- hexagonal TaFeGe in P63mc: hybrid DFT (HSE06) (remark: doubtful: it includes the strain energy of another functional's geometry) formation energy from the elements -0.14 eV per atom
- RhPt3In in Cmcm: DFT (PBEsol) V/N 15.5 Å^3/atom
- monoclinic Pd2Ni in C2/m, (100) face, 9.8 Å film: TASK density of states within about 0.2 eV of the Fermi energy 1.236 states/eV per atom, spin polarisation of the electronic states near the Fermi level -81.32 %, largest on-site spin moment 1.058 μB
- monoclinic ordered Ta0.6Nb0.4W in P2/m: vdW-DF-C09 (remark: doubtful) density of states within about 0.2 eV of the Fermi energy 0.651 states/eV per atom
- Sc8C5 in C2/m: OFR2 density of states within about 0.4 eV of the Fermi energy 0.576 states/eV per atom
- monoclinic La3Co7Ga2 in C2/m, Si on the Ga site, 1 in 6: DFT (PBEsol) density of states within about 0.4 eV of the Fermi energy 1.156 states/eV per atom, spin polarisation of the electronic states near the Fermi level -15.50 %, M_tot per cell 5.048 μB, largest on-site spin moment 0.820 μB
- orthorhombic In2TiO5 in Cmcm, neutral O vacancy defect (4-fold site), 32-atom cell: hybrid DFT (HSE06) calculated widest band gap in the vicinity of the Fermi level 2.452 eV, calculated gap between the highest occupied and lowest unoccupied levels 2.452 eV
- hexagonal BaSi2 in P6/mmm, neutral Zn interstitial, 36-atom cell, Ba-rich: DFT (PBEsol) E_form 2.43 eV